Calculated properties

We ran r2SCAN ΔSCF on HSE06 geometries on a Si atom (bonded to 3 O at 1.62 to 1.67 Å and 1 Si at 2.35 Å; 1.4 Å from the defect's centre; 3.1 Å into the amorphous SiO2 from the interface) at an O vacancy (charge 0; 4.0 Å into the amorphous SiO2 from the interface) in a stack of SiO2 film on Si3N4 (remark: atoms' shifts narrowly missed their lab check; one small model of the interface; the frozen core made Si's shifts 12% too large in test molecules; includes this model's interface dipole) and found that its Si 2p chemical shift from the average binding energy in the bulk-like region of the amorphous Si3N4 in the absence of the defect is 0.78 eV.